formula, case, method, remark, result
bare Ru(0001) surface, "H2 adsorbed on a full inhibitor layer of pivalic acid (bound by tBuCOOH → C5H9O2* + ½ H2; 3.8 per nm²), lateral cell area: 1.57 nm²", transition-state theory on optB88-vdW//r2SCAN+rVV10, r2SCAN+rVV10 missed its lab check on layers' densities and losses; a bond of the adsorbed molecule is much longer than in the gas, k_B T² d ln k_des/dT for molecular desorption at 250 °C 0.34 eV; log10 of the rate coefficient for molecular desorption in s⁻¹ at 150 °C 10.8; log10 of the rate coefficient for molecular desorption in s⁻¹ at 250 °C 11.6; log10 of the rate coefficient for molecular desorption in s⁻¹ at 350 °C 12.2; log10 of the rate coefficient for molecular desorption in s⁻¹ at 450 °C 12.5
bare noncrystalline Al2O3, "bis(cyclopentadienyl)ruthenium adsorbed, lateral cell area: 1.11 nm²", transition-state theory on rev-vdW-DF2//r2SCAN+rVV10, this method missed its lab check on desorption; includes a rearrangement of the surface; one patch of a glass that a learned potential made, k_B T² d ln k_des/dT for molecular desorption at 250 °C 1.04 eV; log10 of the rate coefficient for molecular desorption in s⁻¹ at 150 °C 4.8; log10 of the rate coefficient for molecular desorption in s⁻¹ at 250 °C 7.2; log10 of the rate coefficient for molecular desorption in s⁻¹ at 350 °C 8.8; log10 of the rate coefficient for molecular desorption in s⁻¹ at 450 °C 9.9
amorphous HfO2 with 6.7 OH per 100 Å² of surface, "HfCl4 adsorbed on a full inhibitor layer of methanethiol (bound by MeSH + OH* → CH3S* + H2O; 3.3 per nm²), lateral cell area: 1.19 nm²", transition-state theory on HSE06-D3(BJ)//r2SCAN+rVV10, not checked against measurements; one patch of a glass that a learned potential made; with estimated vibrations, k_B T² d ln k_des/dT for molecular desorption at 250 °C 1.71 eV; log10 of the rate coefficient for molecular desorption in s⁻¹ at 150 °C -2.7; log10 of the rate coefficient for molecular desorption in s⁻¹ at 250 °C 1.2; log10 of the rate coefficient for molecular desorption in s⁻¹ at 350 °C 3.8
"disordered RuO2 layer on Ru(0001), with 3.8 OH per nm² (a model of ruthenium's native oxide)", "bis(ethylcyclopentadienyl)ruthenium adsorbed, lateral cell area: 1.57 nm²", transition-state theory on rev-vdW-DF2//r2SCAN+rVV10, not checked against measurements; its electronic state is in doubt; one patch of a glass that a learned potential made, k_B T² d ln k_des/dT for molecular desorption at 250 °C 0.92 eV; log10 of the rate coefficient for molecular desorption in s⁻¹ at 150 °C 6.4; log10 of the rate coefficient for molecular desorption in s⁻¹ at 250 °C 8.5; log10 of the rate coefficient for molecular desorption in s⁻¹ at 350 °C 9.9; log10 of the rate coefficient for molecular desorption in s⁻¹ at 450 °C 10.9
bare W(110) surface, "bis(ethylbenzene)molybdenum adsorbed on a full inhibitor layer of aniline (bound by aniline → C6H6N* + ½ H2; 2.7 per nm²), lateral cell area: 1.48 nm²", transition-state theory on rev-vdW-DF2//r2SCAN+rVV10, not checked against measurements; a structure isn't fully relaxed; with estimated vibrations, k_B T² d ln k_des/dT for molecular desorption at 250 °C 0.74 eV; log10 of the rate coefficient for molecular desorption in s⁻¹ at 150 °C 9.7; log10 of the rate coefficient for molecular desorption in s⁻¹ at 250 °C 11.4; log10 of the rate coefficient for molecular desorption in s⁻¹ at 350 °C 12.5
pristine (100) surface of TiN, "RuO4 adsorbed on a full inhibitor layer of octylphosphonic acid (bound by OctPO3H2 → PC8H18O3* + ½ H2; 5.0 per nm²), less one molecule per cell,, lateral cell area: 1.78 nm²", transition-state theory on r2SCAN+rVV10, not checked against measurements; its electronic state is in doubt; with estimated vibrations, k_B T² d ln k_des/dT for molecular desorption at 250 °C 5.19 eV; log10 of the desorption prefactor of the molecularly adsorbed species in s⁻¹ at 250 °C 17.8; log10 of the rate coefficient for molecular desorption in s⁻¹ at 150 °C -44.0; log10 of the rate coefficient for molecular desorption in s⁻¹ at 250 °C -32.2; log10 of the rate coefficient for molecular desorption in s⁻¹ at 350 °C -24.2
"Si0.5Ge0.5(100), with OH on each dimer's Si and H on its Ge, on alternate sides of the row", "RuO4 adsorbed, 1.22 nm² cell", transition-state theory on HSE06-D3(BJ)//r2SCAN+rVV10, "not checked against measurements; a lower, reacted state exists; an electron probably moves on adsorption; one random arrangement of the alloy", k_B T² d ln k_des/dT for molecular desorption at 250 °C 0.63 eV; log10 of the rate coefficient for molecular desorption in s⁻¹ at 150 °C 8.5; log10 of the rate coefficient for molecular desorption in s⁻¹ at 250 °C 9.9; log10 of the rate coefficient for molecular desorption in s⁻¹ at 350 °C 10.9; log10 of the rate coefficient for molecular desorption in s⁻¹ at 450 °C 11.5
amorphous SiO2 with 4.1 OH per nm², "bis(ethylcyclopentadienyl)ruthenium adsorbed on a full inhibitor layer of benzoic acid (bound by PhCOOH + OH* → C7H5O2* + H2O; 3.4 per nm²), less one molecule per cell,, 1.45 nm² cell", transition-state theory on HSE06-D3(BJ)//r2SCAN+rVV10, not checked against measurements; one patch of a glass that a learned potential made; the slab has a lower form; with estimated vibrations, k_B T² d ln k_des/dT for molecular desorption at 250 °C 1.15 eV; log10 of the rate coefficient for molecular desorption in s⁻¹ at 150 °C 4.6; log10 of the rate coefficient for molecular desorption in s⁻¹ at 250 °C 7.2; log10 of the rate coefficient for molecular desorption in s⁻¹ at 350 °C 9.0
"model native oxide of Mo: a-MoO3, 4.1 OH nm⁻²", "MoO2Cl2 adsorbed on a full inhibitor layer of ethanol (bound by EtOH + OH* → C2H5O* + H2O; 3.4 per nm²), less one molecule per cell,, lateral cell area: 1.46 nm²", transition-state theory on HSE06-D3(BJ)//r2SCAN+rVV10, not checked against measurements; one patch of a glass that a learned potential made; with estimated vibrations, k_B T² d ln k_des/dT for molecular desorption at 400 °C 0.69 eV; log10 of the rate coefficient for molecular desorption in s⁻¹ at 250 °C 11.5; log10 of the rate coefficient for molecular desorption in s⁻¹ at 400 °C 13.0
(0001) surface of β-Si3N4 bearing 6.0 Si-H bonds and 6.0 NH groups per square nanometer, "bis(ethylcyclopentadienyl)ruthenium adsorbed, lateral cell area: 1.50 nm²", transition-state theory on rev-vdW-DF2//r2SCAN+rVV10, not checked against measurements, k_B T² d ln k_des/dT for molecular desorption at 250 °C 0.57 eV; log10 of the rate coefficient for molecular desorption in s⁻¹ at 150 °C 10.5; log10 of the rate coefficient for molecular desorption in s⁻¹ at 250 °C 11.8; log10 of the rate coefficient for molecular desorption in s⁻¹ at 350 °C 12.7
bare β-Mo2N(001), "MoCl5 adsorbed, lateral cell area: 1.44 nm²", transition-state theory on rev-vdW-DF2//r2SCAN+rVV10, not checked against measurements; its electronic state is in doubt; r2SCAN+rVV10's magnetism here may be an artefact; the slab has a lower form, k_B T² d ln k_des/dT for molecular desorption at 250 °C 6.31 eV; log10 of the rate coefficient for molecular desorption in s⁻¹ at 150 °C -55.8; log10 of the rate coefficient for molecular desorption in s⁻¹ at 250 °C -41.4; log10 of the rate coefficient for molecular desorption in s⁻¹ at 350 °C -31.7; log10 of the rate coefficient for molecular desorption in s⁻¹ at 450 °C -24.7
bare Cu(110), "bis(ethylcyclopentadienyl)ruthenium adsorbed, 1.08 nm² cell", transition-state theory on optB88-vdW//r2SCAN+rVV10, not checked against measurements; crowded by its periodic images, k_B T² d ln k_des/dT for molecular desorption at 250 °C 1.02 eV; log10 of the rate coefficient for molecular desorption in s⁻¹ at 150 °C 4.9; log10 of the rate coefficient for molecular desorption in s⁻¹ at 250 °C 7.3; log10 of the rate coefficient for molecular desorption in s⁻¹ at 350 °C 8.8; log10 of the rate coefficient for molecular desorption in s⁻¹ at 450 °C 9.9